Simulation summary

At the DFT-r2SCAN level, a Si-on-C antisite defect complexed with S incorporated on the C sublattice (SiC–SC) in 4H-SiC (4H polytype, charge 0, C1 symmetry, local vibrational mode: the highest of 3, in a phonon gap) shows a fractional contribution of the defect's silicon atom to the kinetic energy of the mode of 0.48, a fractional contribution to the mode kinetic energy from one Si neighbor 2.13 Å from the defect's Si of 0.14, a fraction of the mode's kinetic energy on one Si atom 2.15 Å from the defect Si (largest among 3 such atoms) of 0.12, a fraction of the mode's kinetic energy on one Si atom 2.15 Å from the defect Si (2nd largest among 3 such atoms) of 0.06, a proportion of the mode's vibrational kinetic energy localized on one Si neighbor 2.15 Å from the Si of the defect (3rd highest of 3 such neighbors) of 0.05 and a vibration angle of the defect's Si atom with respect to the c-axis of 62 °.
At the DFT-r2SCAN level, Si incorporated on the Hf sublattice (SiHf) in ferroelectric orthorhombic HfO2 (charge -1, C1 symmetry, local vibrational mode: the only one, mainly a stretch of O-Si) (remark: may lie within the host's longitudinal optical band) shows a modal KE fraction (O neighbour, 1.68 Å from defect Si) of 0.61 and a fractional contribution of the defect's silicon atom to the kinetic energy of the mode of 0.19.
At the DFT-r2SCAN level, Na on Ga's site in wurtzite GaN in P63mc (charge -1, Cs but nearly C3v symmetry, local vibrational mode: the 5th highest of 8, in a phonon gap) shows a fraction of the mode's kinetic energy on an N atom 2.19 Å from the defect's Na (larger fraction of 2 such atoms) of 0.40, a fraction of the mode's kinetic energy on an N atom 2.19 Å from the defect's Na (smaller fraction of 2 such atoms) of 0.26 and a fractional contribution of the defect's sodium atom to the kinetic energy of the mode of 0.19.
At the DFT-r2SCAN level, As on Te's site next to P on Te's site in zinc-blende CdTe in F-43m (charge +2, C1 symmetry, local vibrational mode: the 2nd highest of 5 found about its light atoms, mainly a stretch of Cd-P) (remark: the defect has a further local mode, which wasn't calculated) shows a fractional contribution of the defect's phosphorus atom to the kinetic energy of the mode of 0.89, a squared amplitude of the normalized mass-weighted eigenvector on a Cd atom 2.51 Å from the defect P of 0.08 and an angle between ⟨100⟩ and the displacement of the defect P atom of 26 °.
According to DFT-r2SCAN, a Li interstitial defect complexed with Mg incorporated on the Ga sublattice (Li_i–Mg_Ga) in zinc blende GaAs in F-43m, no. 216 (charge 0, C2v symmetry, local vibrational mode: the 6th highest of 6) (remark: may lie within the host's longitudinal optical band) has a fractional contribution of the defect's magnesium atom to the kinetic energy of the mode of 0.63, a modal KE fraction (As neighbour, 2.48 Å from defect Li) of 0.12, a modal KE fraction (As neighbour, 2.49 Å from defect Li) of 0.12 and an angle between ⟨110⟩ and the displacement of the defect Mg atom of 0 °.
At the DFT-r2SCAN level, N on O's site next to a vacancy of O in HfSiO4 in I41/amd (charge +3, C1 symmetry, local vibrational mode: the 2nd highest of 2, in a phonon gap) shows a fractional contribution of the defect's nitrogen atom to the kinetic energy of the mode of 0.66, a squared amplitude of the normalized mass-weighted eigenvector on a Si atom 1.81 Å from the defect N of 0.14, a modal KE fraction (O neighbour, 1.57 Å from defect N) of 0.11 and a vibration angle of the defect's N atom with respect to the c-axis of 76 °.
According to DFT-r2SCAN, Sr incorporated on the Zr sublattice complexed with N incorporated on the O sublattice (SrZr–NO) in monoclinic ZrO2 in P21/c, no. 14 (charge +3, at a 3-fold site of O, C1 symmetry, local vibrational mode: the highest of 2) has a fractional contribution of the defect's nitrogen atom to the kinetic energy of the mode of 0.56, a fraction of the mode's kinetic energy on an O atom 1.27 Å from the defect's N (larger fraction of 2 such atoms) of 0.29 and a fraction of the mode's kinetic energy on an O atom 1.27 Å from the defect's N (smaller fraction of 2 such atoms) of 0.15.
At the DFT-r2SCAN level, the O self-interstitial complexed with Si incorporated on the Y sublattice (O_i–Si_Y) in C-type Y2O3 (charge +1, C1 symmetry, local vibrational mode: the 4th highest of 5) shows a fractional contribution to the mode's kinetic energy from the largest contributor of 3 oxygen atoms 1.65 Å from the defect's silicon of 0.33, a kinetic energy distribution (KED) fraction for the 2nd most contributing of 3 O atoms located 1.65 Å from the defect Si of 0.28, a fractional contribution to the mode's kinetic energy from the 3rd largest contributor of 3 oxygen atoms 1.65 Å from the defect's silicon of 0.24 and a fractional contribution of the defect's silicon atom to the kinetic energy of the mode of 0.13.
At the DFT-r2SCAN level, Sc incorporated on the Mg sublattice complexed with B incorporated on the Mg sublattice (ScMg–BMg) in B1 MgO (charge +2, Cs symmetry, local vibrational mode: the 4th highest of 4) shows a fractional contribution of the defect's boron atom to the kinetic energy of the mode of 0.57, a fractional contribution to the mode's kinetic energy from the largest contributor of 3 oxygen atoms 1.41 Å from the defect's boron of 0.08, a kinetic energy distribution (KED) fraction for the 2nd most contributing of 3 O atoms located 1.41 Å from the defect B of 0.08, a fractional contribution to the mode's kinetic energy from the 3rd largest contributor of 3 oxygen atoms 1.41 Å from the defect's boron of 0.08 and an angle between ⟨111⟩ and the displacement of the defect B atom of 0 °.
At the DFT-r2SCAN level, a H interstitial defect complexed with Cl incorporated on the Te sublattice (H_i–Cl_Te) in cubic ZnTe (charge 0, C2v symmetry, local vibrational mode: the highest of 4, an asymmetric Zn-H-Zn stretch) shows a fractional contribution of the defect's hydrogen atom to the kinetic energy of the mode of 0.99 and an angle between ⟨110⟩ and the displacement of the defect H atom of 0 °.
According to DFT-r2SCAN, Na incorporated on the Zn sublattice complexed with N incorporated on the O sublattice (NaZn–NO) in wurtzite ZnO in P63mc, no. 186 (charge +2, C1 symmetry, local vibrational mode: the highest of 2, mainly a stretch of O-N) has a fractional contribution of the defect's nitrogen atom to the kinetic energy of the mode of 0.54, a modal KE fraction (O neighbour, 1.26 Å from defect N) of 0.46 and a vibration angle of the defect's N atom with respect to the c-axis of 63 °.
At the DFT-r2SCAN level, Si incorporated on the Al sublattice complexed with O incorporated on the As sublattice (SiAl–OAs) in B3 AlAs (charge 0, C3v symmetry, local vibrational mode: the 6th highest of 8, mostly of atoms other than the defect's O and Si, in a phonon gap) shows a mode kinetic energy fraction on the larger contributor of 2 nearby As atoms of 0.03 and a fractional contribution of a nearby arsenic atom to the kinetic energy of the mode (lesser of 2 such contributions) of 0.03.
According to DFT-r2SCAN, an O interstitial defect complexed with an Al substitutional (O_i–Al_Ge) in Ge-I (at the measured lattice, charge -1, Cs symmetry, local vibrational mode: the 4th highest of 4, an asymmetric Ge-Al-Ge stretch) has a fractional contribution of the defect's aluminum atom to the kinetic energy of the mode of 0.76, a mode KE fraction on one Ge at 2.42 Å from defect Al (higher of 2 values) of 0.12, a squared amplitude of the normalised mass-weighted eigenvector on a Ge atom 2.42 Å from the defect Al, smaller of 2 such values of 0.11 and an angle between ⟨110⟩ and the displacement of the defect Al atom of 2 °.
According to DFT-r2SCAN, B on Ge's site next to Sb on Si's site in zinc-blende SiGe in F-43m (an ordered alloy, charge 0, C3v symmetry, local vibrational mode: the 2nd highest of 3) has a fractional contribution of the defect's boron atom to the kinetic energy of the mode of 0.81, a maximum kinetic energy distribution (KED) fraction among the 3 silicon atoms 2.09 Å from the defect's boron of 0.06, a 2nd highest kinetic energy distribution (KED) fraction among the 3 silicon atoms 2.09 Å from the defect's boron of 0.06, a fraction of the mode's kinetic energy on a Si atom 2.09 Å from the defect's B atom (3rd largest fraction among 3 such atoms) of 0.06 and an angle between ⟨111⟩ and the displacement of the defect B atom of 0 °.
At the DFT-r2SCAN level, a H interstitial defect complexed with Mg incorporated on the Ga sublattice (H_i–Mg_Ga) in zinc blende GaP (charge 0, Cs symmetry, local vibrational mode: the 3rd highest of 6) (remark: the cell may be too small) shows a fractional contribution of the defect's magnesium atom to the kinetic energy of the mode of 0.47, a mode KE fraction on one P at 2.39 Å from defect Mg (higher of 2 values) of 0.20, a squared amplitude of the normalised mass-weighted eigenvector on a P atom 2.39 Å from the defect Mg, smaller of 2 such values of 0.20, a fractional contribution of the defect's hydrogen atom to the kinetic energy of the mode of 0.08 and an angle between ⟨110⟩ and the displacement of the defect Mg atom of 0 °.
At the DFT-r2SCAN level, Si incorporated on the In sublattice complexed with O incorporated on the P sublattice (SiIn–OP) in zinc blende InP (charge +2, Cs symmetry, local vibrational mode: the 5th highest of 7 found about its light atoms, in a phonon gap) (remark: the defect has a further local mode, which wasn't calculated) shows a squared amplitude of the normalized mass-weighted eigenvector on a P atom 2.40 Å from the defect Si of 0.50, a fractional contribution of the defect's oxygen atom to the kinetic energy of the mode of 0.12, a mode KE fraction on one P at 2.32 Å from defect Si (higher of 2 values) of 0.09, a squared amplitude of the normalised mass-weighted eigenvector on a P atom 2.32 Å from the defect Si, smaller of 2 such values of 0.08 and a fractional contribution of the defect's silicon atom to the kinetic energy of the mode of 0.04.
At the DFT-r2SCAN level, a H interstitial defect (H_i) in cubic BAs in F-43m, no. 216 (charge -1, C3v symmetry, local vibrational mode: the 2nd highest of 4, a bend or wag of H across its bond to B, 2-fold degenerate) shows a fractional contribution of the defect's hydrogen atom to the kinetic energy of the mode of 0.98.